crystal  space group  case  functional  remark  result
CsCl-type RhIn (110) surface  -  slab: large  DFT-r2SCAN  -  energy of hydrogen adsorption with the regularized-restored SCAN (r²SCAN) functional -0.44 eV; energy of sulfur adsorption with the regularized-restored SCAN (r²SCAN) functional -1.16 eV; E$_{ads}$(H) − E$_{ads}$(S) (r2SCAN) 0.72 eV
BaNi2AsP  I4mm  (001) surface, slab: large  DFT-r2SCAN  -  energy of hydrogen adsorption with the regularized-restored SCAN (r²SCAN) functional 0.02 eV; ΔE_CO* (r2SCAN) -1.02 eV; ΔE(H*) − ΔE(CO*) computed with r2SCAN 1.04 eV
NiCu$_2$Au$_5$ (112) surface  P4/mmm  slab: large  DFT-r2SCAN  -  energy of hydrogen adsorption with the regularized-restored SCAN (r²SCAN) functional -0.28 eV; energy of sulfur adsorption with the regularized-restored SCAN (r²SCAN) functional -1.33 eV; E$_{ads}$(H) − E$_{ads}$(S) (r2SCAN) 1.05 eV
PtCu8  P-1  -  DFT-r2SCAN  -  energy of hydrogen adsorption with the regularized-restored SCAN (r²SCAN) functional -0.45 eV; E$_{ads}$(H) − E$_{ads}$(S) (r2SCAN) 1.06 eV
Rh$_2$In$_2$Sn (102) surface  P$\bar{4}$c2  -  DFT-r2SCAN  -  energy of hydrogen adsorption with the regularized-restored SCAN (r²SCAN) functional -0.34 eV; energy of sulfur adsorption with the regularized-restored SCAN (r²SCAN) functional -1.00 eV; E$_{ads}$(H) − E$_{ads}$(S) (r2SCAN) 0.66 eV
Hf2Pd4Pt9  I4/m  (123) surface  DFT-r2SCAN  -  energy of hydrogen adsorption with the regularized-restored SCAN (r²SCAN) functional -0.68 eV; ΔE_OH* (r2SCAN) -1.16 eV; ΔE(H*) − ΔE(OH*) computed with r2SCAN 0.48 eV
Ti$_2$TaC$_2$Sb$_2$ (0001) surface  R$\bar{3}$m  slab: large  DFT-r2SCAN  -  energy of hydrogen adsorption with the regularized-restored SCAN (r²SCAN) functional 1.12 eV
Ni2GaSi3  R-3m  (0001) surface, slab: large  DFT-r2SCAN  -  energy of hydrogen adsorption with the regularized-restored SCAN (r²SCAN) functional -0.13 eV; ΔE_CO* (r2SCAN) -0.56 eV; ΔE(H*) − ΔE(CO*) computed with r2SCAN 0.44 eV
In32GeBi30Te  P4mm  (001) surface, slab: large  DFT-r2SCAN  -  energy of hydrogen adsorption with the regularized-restored SCAN (r²SCAN) functional -0.32 eV; energy of chlorine adsorption with the regularized-restored SCAN (r²SCAN) functional -0.94 eV; E$_{ads}$(H) − E$_{ads}$(Cl) (r2SCAN) 0.62 eV
Co$_3$Pd (0001) surface  R$\bar{3}$m  slab: large  DFT-r2SCAN  -  energy of hydrogen adsorption with the regularized-restored SCAN (r²SCAN) functional -0.10 eV; energy of sulfur adsorption with the regularized-restored SCAN (r²SCAN) functional -0.62 eV; E$_{ads}$(H) − E$_{ads}$(S) (r2SCAN) 0.52 eV
Zr$_4$O$_2$N$_3$ (0001) surface  R$\bar{3}$m  slab: large  DFT-r2SCAN  -  energy of hydrogen adsorption with the regularized-restored SCAN (r²SCAN) functional 0.76 eV
dinickel boride  Fddd  slab: large  DFT-r2SCAN  -  energy of hydrogen adsorption with the regularized-restored SCAN (r²SCAN) functional -0.66 eV; energy of sulfur adsorption with the regularized-restored SCAN (r²SCAN) functional -2.15 eV; E$_{ads}$(H) − E$_{ads}$(S) (r2SCAN) 1.49 eV
RbBaTa2Nb3O9  P4mm  (001) surface  DFT-r2SCAN  -  energy of hydrogen adsorption with the regularized-restored SCAN (r²SCAN) functional 0.08 eV; energy of sulfur adsorption with the regularized-restored SCAN (r²SCAN) functional -1.07 eV; E$_{ads}$(H) − E$_{ads}$(S) (r2SCAN) 1.15 eV
ScAl$_2$Ge$_2$ (01$\bar{1}$2) surface  P$\bar{3}$m1  slab: large  DFT-r2SCAN  -  energy of hydrogen adsorption with the regularized-restored SCAN (r²SCAN) functional -0.40 eV; energy of nitrogen adsorption with the regularized-restored SCAN (r²SCAN) functional -0.71 eV; E$_{ads}$(H) − E$_{ads}$(N) (r2SCAN) 0.31 eV
Mn$_2$FeGaAl$_2$ (113) surface  Amm2  -  DFT-r2SCAN  -  energy of hydrogen adsorption with the regularized-restored SCAN (r²SCAN) functional -0.54 eV
NiAuBi$_3$ (0001) surface  P6$_3$mc  slab: large  DFT-r2SCAN  -  energy of hydrogen adsorption with the regularized-restored SCAN (r²SCAN) functional -0.08 eV; ΔE_CO* (r2SCAN) -1.22 eV; ΔE(H*) − ΔE(CO*) computed with r2SCAN 1.14 eV
Fe$_3$Co$_8$Ni$_{12}$B$_6$ (111) surface  Fm$\bar{3}$m  -  DFT-r2SCAN  -  energy of hydrogen adsorption with the regularized-restored SCAN (r²SCAN) functional -0.75 eV; ΔE_OH* (r2SCAN) -0.91 eV; ΔE(H*) − ΔE(OH*) computed with r2SCAN 0.15 eV
Ta$_{11}$O$_2$  P1  -  DFT-r2SCAN  -  energy of hydrogen adsorption with the regularized-restored SCAN (r²SCAN) functional -1.12 eV
Cu$_{18}$BeO (0001) surface  R3m  -  DFT-r2SCAN  -  energy of hydrogen adsorption with the regularized-restored SCAN (r²SCAN) functional -0.32 eV; energy of chlorine adsorption with the regularized-restored SCAN (r²SCAN) functional -1.22 eV; E$_{ads}$(H) − E$_{ads}$(Cl) (r2SCAN) 0.90 eV
platinum (111) surface  -  -  DFT-r2SCAN  -  energy of hydrogen adsorption with the regularized-restored SCAN (r²SCAN) functional -0.54 eV; energy of sulfur adsorption with the regularized-restored SCAN (r²SCAN) functional -1.95 eV; E$_{ads}$(H) − E$_{ads}$(S) (r2SCAN) 1.41 eV
ZrNb3In10  Amm2  slab: large  DFT-r2SCAN  −0.36 eV on another face  energy of hydrogen adsorption with the regularized-restored SCAN (r²SCAN) functional -1.07 eV
Hf$_3$Os$_2$Au$_2$ (001) surface  P4/mmm  -  DFT-r2SCAN  -  energy of hydrogen adsorption with the regularized-restored SCAN (r²SCAN) functional -0.06 eV
Co$_5$Ni$_2$Sn$_6$Sb (0001) surface  P6/mmm  slab: large  DFT-r2SCAN  -  energy of hydrogen adsorption with the regularized-restored SCAN (r²SCAN) functional -0.53 eV; energy of sulfur adsorption with the regularized-restored SCAN (r²SCAN) functional -1.01 eV; E$_{ads}$(H) − E$_{ads}$(S) (r2SCAN) 0.49 eV
Co4Ni3Sn7  P6/mmm  (0001) surface  DFT-r2SCAN  -  energy of hydrogen adsorption with the regularized-restored SCAN (r²SCAN) functional -0.64 eV; energy of sulfur adsorption with the regularized-restored SCAN (r²SCAN) functional -1.31 eV; E$_{ads}$(H) − E$_{ads}$(S) (r2SCAN) 0.68 eV